Q: What does vdW-DF2 give for C2 In1 Mo3 (P63/mmc, no. 194)?
A: The DOS near EF (about ±0.4 eV) is 0.717 states/eV per atom.

Q: What does r2SCAN give for Ca2 O3 Ta1 (Immm, no. 71) (at 4 GPa)?
A: The maximum first-shell bond length around calcium is 2.351 Å and the (V − V0)/V0 is -2.284 %.

Task: estimate the HSE06 result for Gd2 O7 Si2 (C2/m, no. 12) (remark: doubtful).
Answer: reciprocal of the direction-averaged inverse hole effective mass 2.295 m_e

Q: What does DD-RSH-CAM give for Na2H16SO12 (P-1) (+2.25% biaxial strain in the (001) plane, other dimensions held)?
A: The calculated bandgap energy is 10.51 eV.